Calculated properties

1. Ir(111)-(2×2) with 0.25 ML of O in fcc sites, surface O atom (bonded to Ir, and to Hf of the adsorbate; 0.8 Å above the adsorbate-free surface's top heavy atom) beside intact adsorbed HfI4, adsorption density 0.98 nm⁻²: r2SCAN+rVV10 (remark: partly dissociated, with a bond stretched by over 18%; at best metastable, as a reacted form is lower; a bond of the surface opens) bonded O–Ir distance 2.04 Å, O–Hf(ads) bond length 1.86 Å